DFT results

orthorhombic La₅Sn₂Te₂ [Cmce] / r2SCAN+rVV10 / net moment: 0.00 μB/atom
tetragonal CeGdZn₂As₂O₂ [P4mm] / r2SCAN meta-GGA / net moment: 0.75 μB/atom
rhombohedral LaNiRh₄Sn₂ [R-3m] / r2SCAN meta-GGA / net moment: 0.00 μB/atom
monoclinic CaCo₃O(PO₄)₃ [P2₁/m] / r2SCAN+U / net moment: 0.00 μB/atom